Calculated properties

- cobalt sulfarsenide(010) surface in Pmn2$_1$, #31, 13.6 Å thick: r²SCAN ⟨d$_{NN}$⟩ 2.235 Å, z$_{max}$ − z$_{min}$ of the slab's atomic positions 13.27 Å, minimum atomic pair distance r$_{min}$ 2.111 Å
- ScSb$_5$Se$_3$Te$_6$ in Cm, #8: LDA hole effective mass (harmonic mean over directions) 0.272 m_e
- Sc$_2$AgAl$_2$ in P4/mbm, #127, neutral point defect Ag$_{Sc}$, 30-atom cell, chemical potentials of the pure elements: r²SCAN formation energy E$_f$ 1.4 eV
- half-Heusler VRuSb(110) surface in F-43m, #216, 10.6 Å thick: PBEsol VBM depth below vacuum 4.4 eV
- Pb$_3$Sn$_3$Se$_2$Te$_4$ in Cm, #8, point defect Na$_{Pb}$ (site 3 of 3), substituted fraction x = 1/9: r²SCAN (remark: doubtful: the k-mesh, or the interpolation on it, may be too coarse) lattice parameter a 15.03 Å, length of lattice vector b 4.457 Å, c lattice constant 12.73 Å, avg. dopant–NN distance (6 neighbors) 3.209 Å, lattice volume change on a per-atom basis -2.181 %
- Ba$_2$In$_3$Bi$_2$(100) surface in C2/m, #12, 17.3 Å thick: HSE06 (remark: doubtful: it includes the strain energy of another functional's geometry) surface formation energy 0.4 J m⁻²
- Pt$_2$Se$_3$ in C2/m, #12, neutral point defect Se$_{i}$, supercell of 30 atoms, under selenium-rich conditions: r²SCAN-L (remark: doubtful: it includes the strain energy of another functional's geometry) formation energy E$_f$ 2.7 eV
- Cu2GeS3 in Imm2, Zn substituting for Ge, 1 in 5: r²SCAN electronic DOS in a window of about ±0.4 eV centered on the Fermi energy 0.311 states/eV per atom
- TeP$_2$O$_6$F$_2$ in P-3, #147: r²SCAN+D3(BJ) calculated band-gap energy 4.3 eV
- ordered Sn$_{0.5}$Si$_{0.125}$Ge$_{0.375}$ in Pm, #6: HISS+SOC calculated occupied-unoccupied gap 0.150 eV
- Au3InGaSn in P21/m, neutral Sn-on-Ga antisite, 24-atom cell, from the pure elements: PBEsol formation energy E$_f$ 0.3 eV
- TaMo4S6Se4 in Cm, Bi substituting for Se (site 2 of 4), 1 in 8: HSE06+D3(BJ) substitutional energy 2.1 eV
- AuHS in Aem2, #39: r²SCAN+D3(BJ) calculated largest gap near E$_F$ 2.050 eV, calculated occupied-unoccupied gap 2.050 eV
- V2Pd9Bi in P4/mmm, neutral Bi-on-V antisite, 24-atom cell: PBEsol electronic DOS in a window of about ±0.4 eV centered on the Fermi energy 0.791 states/eV per atom, spin polarization P close to the Fermi level 47.49 %, total spin magnetic moment of the cell 4.29 Bohr magnetons, largest single-site spin moment (m$_{max}$) 1.695 Bohr magnetons
- Sc2MnNi3 in P63/mmc: MACE-MPA-0 (machine-learned potential) bulk modulus K 121 GPa
- ZrIBr$_2$ in Cmcm, #63, neutral point defect V$_{I}$, supercell size: 32 atoms: r²SCAN+D3(BJ) average outward movement of the atoms coordinating the defect site 0.276 Å, largest displacement of a host atom 0.293 Å
- CsKMg2Sb2 in P4mm: r²SCAN single-crystal elastic constant C33 20.91 GPa, single-crystal elastic constant C44 6.80 GPa, isotropic Poisson ratio (VRH) 0.242, longitudinal wave speed c$_L$ in a polycrystal 3.050 km/s, transverse acoustic velocity v$_T$ in polycrystalline form 1.779 km/s, Θ$_D$ (elastic) 179.4 K
- CaF2-type platinum dialuminide(311) surface, 7.1 Å thick: HSE06 electronic DOS in a window of about ±0.2 eV centered on the Fermi energy 0.419 states/eV per atom
- Ta3W4Cr in P4/mmm, V substituting for W (14-fold site), 1 in 16: optB86b-vdW electronic DOS in a window of about ±0.4 eV centered on the Fermi energy 0.634 states/eV per atom
- Li$_3$AcBi$_2$(11-20) surface in P-3m1, #164, 9.5 Å thick: LDA conduction band minimum below the vacuum level 3.3 eV
- α-zinc orthovanadate, point defect Ti$_{Zn}$ (site 2 of 2), substituted fraction x = 1/6: r²SCAN substitutional energy -2.9 eV
- BaMg$_2$Ag$_4$ in I4/mmm, #139, neutral point defect V$_{Ba}$, 28-atom cell, chemical potentials of the pure elements: r²SCAN formation energy E$_f$ 2.6 eV
- MnCr$_2$TeO$_8$ in Cmmm, #65, neutral point defect Mn$_{Cr}$, supercell size: 24 atoms: BLYP (remark: not the ground state) electronic DOS in a window of about ±0.4 eV centered on the Fermi energy 0.381 states/eV per atom, spin polarization P close to the Fermi level 23.95 %, total spin magnetic moment of the cell 16.34 Bohr magnetons, largest single-site spin moment (m$_{max}$) 2.907 Bohr magnetons
- TiNbMo$_2$ in P4/mmm, #123, point defect Fe$_{Mo}$, substituted fraction x = 1/16: AM05 electronic DOS in a window of about ±0.4 eV centered on the Fermi energy 1.120 states/eV per atom